First-principles data

compound  case  method  μ$_{spin}$(q = -3) [μB]
monoclinic HfO$_{2}$  Ba$_{Hf}$-In$_{Hf}$  HSE06  0